* (101)-oriented Sr$_{4}$Cu$_{2}$Fe$_{3}$O$_{8}$Se$_{2}$ surface (I4/mmm), terminated by 2 Sr, with 2 O beneath: r2SCAN meta-GGA WF 2.21 eV
* ordered zincblende InGaAs$_{2}$, interstitial La diffusion, q = +3: HSE06 hybrid DFT diffusion barrier in the (0 0 1) plane 0.84 eV